Relaxed structures from a DFT study of the aqueous cleavage of the W-O bond of WO2(OH)-OWO2OH (a cluster model of WO3) by HF; 3 further explicit waters

They can include metastable forms and fragments. Learned potentials proposed many of the starting structures.

An intermediate (1 F, 9 H, 10 O and 2 W atoms, singlet), relaxed in B3LYP-D4 in a continuum of water:
22
pbc="F F F"
O 0.88 -2.12 -0.308
W -0.492 -1.598 0.645
O -1.732 -2.746 0.281
O -0.034 -2.29 2.389
O -1.016 -0.129 -0.483
W -0.811 1.005 -1.988
O -1.539 0.025 -3.223
O -2.021 2.2 -1.643
O -1.802 -0.29 2.002
F 0.299 2.104 -3.131
O 1.137 -0.247 -2.267
O 0.641 2.022 -0.517
O 1.044 0.144 1.409
H 1.963 -0.169 1.466
H 1.203 -0.997 -1.625
H -1.98 0.617 1.699
H -1.574 -0.235 2.945
H 0.905 1.416 0.219
H 0.838 0.515 2.284
H 1.46 2.389 -0.887
H 1.966 0.251 -2.177
H 0.668 -1.867 2.909

An intermediate (1 F, 9 H, 10 O and 2 W atoms, singlet), relaxed in B3LYP-D4 in a continuum of water:
22
pbc="F F F"
O -2.087 1.416 2.147
W -1.459 0.724 0.475
O -0.538 2.06 -0.157
O -2.972 0.769 -0.362
O -0.507 -0.633 -0.681
W 1.516 -0.977 -1.694
O 1.367 -2.657 -1.3
O 2.993 -0.866 -2.59
O 2.174 -0.368 0.045
F 0.314 -0.937 -3.208
O 1.236 1.283 -2.027
O -2.173 -1.323 1.318
O 0.252 -0.009 1.792
H 0.529 0.556 2.531
H 0.62 1.711 -1.381
H 2.751 0.414 0.042
H 1.062 -0.167 1.221
H -1.003 -1.466 -0.744
H -1.598 -1.692 2.011
H -3.071 -1.312 1.691
H 2.068 1.782 -1.976
H -1.475 1.694 2.847

The products' complex (1 F, 9 H, 10 O and 2 W atoms, singlet), relaxed in B3LYP-D4 in a continuum of water:
22
pbc="F F F"
O -2.189 1.224 2.821
W -1.341 1.631 1.155
O 0.544 1.882 0.803
O -1.88 3.257 0.955
O -2.072 0.763 -0.168
W 1.437 -1.627 -1.615
O 1.123 -3.332 -1.661
O 3.125 -1.501 -1.964
O 1.543 -1.337 0.313
F 0.765 -1.16 -3.367
O 1.159 0.625 -1.545
O -0.811 -1.445 -1.165
O -0.338 -0.302 1.865
H -0.946 -1.01 2.132
H 0.563 1.026 -2.198
H 0.844 2.801 0.704
H 0.34 -0.718 1.257
H 2.363 -0.927 0.633
H -1.224 -0.621 -0.804
H -1.181 -2.181 -0.653
H 0.973 1.065 -0.676
H -2.799 1.889 3.179

The reactants' complex (1 F, 9 H, 10 O and 2 W atoms, singlet), relaxed in B3LYP-D4 in a continuum of water:
22
pbc="F F F"
O -2.049 1.684 -0.558
W -1.891 -0.053 -0.678
O -3.484 -0.669 -0.393
O -1.4 -0.09 -2.525
O -0.768 -0.304 0.816
W 0.886 0.255 1.663
O 2.319 1.507 1.941
O 0.465 0.048 3.322
O 1.798 -1.205 1.26
F 1.445 -2.632 -0.67
O -1.245 -2.286 -0.858
O -0.231 2.211 1.447
O 1.408 0.895 -0.571
H -1.367 -0.942 -2.989
H 1.637 -2.05 0.129
H -1.62 -2.812 -1.583
H 0.315 3.009 1.358
H 2.78 1.846 1.157
H -0.275 -2.456 -0.86
H -0.915 2.246 0.734
H 1.308 0.169 -1.21
H 0.882 1.629 -0.931
